crystal, functional, remark, result
amorphous (SiO₂)₀.₇₂₆(Al₂O₃)₀.₂₃₆(B₂O₃)₀.₀₃₈, r2SCAN with HSE06's shift, a learned potential made the glass, computed Tauc gap 6.41 eV; refractive index at 633 nm 1.520
amorphous Zr82Sc18 oxide, r2SCAN with HSE06's shift, a learned potential made the glass, computed Tauc gap 5.13 eV; refractive index at 633 nm 2.182
amorphous As24Sb16Te36Se24, r2SCAN with HSE06's shift, "a learned potential made the glass; this method failed a lab check: Tauc gap, between like materials", computed Tauc gap 0.881 eV
amorphous (Nb₂O₅)₀.₄₀₈(TiO₂)₀.₄₂₃(GeO₂)₀.₁₆₉, r2SCAN with HSE06's shift, a learned potential made the glass, computed Tauc gap 4.14 eV; refractive index at 633 nm 2.156
amorphous Si₀.₅₂Ca₀.₄₈O₁.₃₀₃N₀.₁₄₅, r2SCAN with HSE06's shift, a learned potential made the glass, computed Tauc gap 5.84 eV; refractive index at 633 nm 1.694
amorphous (HfO₂)₀.₆₄₆(BaO)₀.₃₁₂(Al₂O₃)₀.₀₄₂, r2SCAN with HSE06's shift, a learned potential made the glass, computed Tauc gap 5.44 eV; refractive index at 633 nm 1.948
amorphous (SiO₂)₀.₄(HfO₂)₀.₃₅(ZrO₂)₀.₂₅, r2SCAN with HSE06's shift, a learned potential made the glass, computed Tauc gap 5.61 eV; refractive index at 633 nm 1.858
amorphous Al84Zr16 oxide, r2SCAN with HSE06's shift, a learned potential made the glass, computed Tauc gap 5.67 eV; refractive index at 633 nm 1.770
amorphous Si₀.₅₂Al₀.₂₉Zr₀.₁B₀.₀₉O₁.₄₀₈N₀.₂₆₈, r2SCAN with HSE06's shift, a learned potential made the glass, computed Tauc gap 4.79 eV; refractive index at 633 nm 1.712
amorphous Al60La28Hf6Zr6 oxynitride with 44% N, r2SCAN with HSE06's shift, a learned potential made the glass, computed Tauc gap 3.85 eV; refractive index at 633 nm 2.118
amorphous (HfO₂)₀.₈₈₉(Nb₂O₅)₀.₁₁₁, r2SCAN with HSE06's shift, a learned potential made the glass, computed Tauc gap 4.48 eV; refractive index at 633 nm 2.142
amorphous Ge₄₁As₂₆Se₂₀S₁₃, r2SCAN with HSE06's shift, "a learned potential made the glass; this method failed a lab check: Tauc gap, between like materials", computed Tauc gap 0.828 eV
amorphous (Y₂O₃)₀.₆(TiO₂)₀.₂₅₆(ZrO₂)₀.₁₄₄, r2SCAN with HSE06's shift, a learned potential made the glass, computed Tauc gap 4.43 eV; refractive index at 633 nm 2.081
amorphous Ge₁₃As₂₇Te₈Se₅₂, r2SCAN with HSE06's shift, "a learned potential made the glass; this method failed a lab check: Tauc gap, between like materials", computed Tauc gap 1.47 eV
amorphous (GeO₂)₀.₅₂₄(Nb₂O₅)₀.₁₉(SiO₂)₀.₂₈₆, r2SCAN with HSE06's shift, a learned potential made the glass, computed Tauc gap 4.63 eV; refractive index at 633 nm 1.732
amorphous Ge₄₃Se₄₀S₁₇, r2SCAN with HSE06's shift, "a learned potential made the glass; this method failed a lab check: Tauc gap, between like materials", computed Tauc gap 1.16 eV
amorphous (Al₂O₃)₀.₂₀₇(BaO)₀.₃₃₃(SiO₂)₀.₃₃₃(B₂O₃)₀.₁₂₇, r2SCAN with HSE06's shift, a learned potential made the glass, computed Tauc gap 6.11 eV; refractive index at 633 nm 1.605
amorphous (La₂O₃)₀.₃₉₄(HfO₂)₀.₄₂₅(Ta₂O₅)₀.₁₈₁, r2SCAN with HSE06's shift, a learned potential made the glass, computed Tauc gap 5.23 eV; refractive index at 633 nm 2.047
amorphous Ge45Se42Te13, r2SCAN with HSE06's shift, "a learned potential made the glass; this method failed a lab check: Tauc gap, between like materials", computed Tauc gap 0.846 eV
amorphous (La₂O₃)₀.₅₄₄(TiO₂)₀.₄(Al₂O₃)₀.₀₅₆, r2SCAN with HSE06's shift, a learned potential made the glass, computed Tauc gap 4.67 eV; refractive index at 633 nm 2.092
amorphous (HfO₂)₀.₉₄₂(Nb₂O₅)₀.₀₅₈, r2SCAN with HSE06's shift, a learned potential made the glass, computed Tauc gap 4.46 eV; refractive index at 633 nm 2.135
amorphous Si₀.₅₄Ca₀.₂Al₀.₁₆B₀.₁O₁.₀₅₅N₀.₄₁, r2SCAN with HSE06's shift, a learned potential made the glass, computed Tauc gap 5.53 eV; refractive index at 633 nm 1.692
amorphous (Al₂O₃)₀.₂₅(ZrO₂)₀.₄₇₅(HfO₂)₀.₂₇₅, r2SCAN with HSE06's shift, a learned potential made the glass, computed Tauc gap 5.38 eV; refractive index at 633 nm 1.985
amorphous Sn65Zn35 oxide, r2SCAN with HSE06's shift, a learned potential made the glass, computed Tauc gap 2.14 eV; refractive index at 633 nm 2.089